First-principles data

MN15-L gives CaAl2S4 [Cccm, orthorhombic] a mean electron effective mass of 0.69 m_e.
MGGAC gives CsRbCa2AsSb [P4mm] (remark: doubtful) a mean electron effective mass of 0.76 m_e.
vdW-DF2 predicts that MnZn3Te4 [P-42m, tetragonal] has a mean electron effective mass of 0.87 m_e.
SCAN predicts that LiHfNO [Pmmn, orthorhombic] has a mean electron effective mass of 0.59 m_e.
DFT (PBEsol) predicts that LuInB2O6 [R-3, rhombohedral] has a mean electron effective mass of 0.55 m_e.
DFT (PBEsol) predicts that SrZnP [C2/m] has a mean electron effective mass of 0.49 m_e.
rVV10 gives Hg3Ga3TeSe2I3 [P31m, trigonal] (remark: doubtful: the gap is so narrow that the bands may be inverted) a mean electron effective mass of 0.12 m_e.
SCAN+rVV10 predicts that SnPbSe4O12 [P-1, triclinic] (remark: doubtful) has a mean electron effective mass of 2.06 m_e.
hybrid DFT (HSE06) gives NaLaLi2Cl6 [R3, rhombohedral] (remark: doubtful) a mean electron effective mass of 2.79 m_e.
DFT-LDA gives Cu2ZnSiO4 [C2/m, monoclinic] a mean electron effective mass of 0.54 m_e.
EV93 predicts that Sr2GaPO6 [Fm-3m, cubic] has a mean electron effective mass of 0.25 m_e.
hybrid DFT (HSE06) predicts that CuIn2PSe2 [I-4m2, tetragonal] has a mean electron effective mass of 0.08 m_e.